{"formula": "LuScTa2O8", "sg": "P2", "xc": "MACE-MPA-0+D3(BJ) (machine-learned potential)", "lowest optical phonon at the zone centre (negative if imaginary) [cm⁻¹]": 93.31}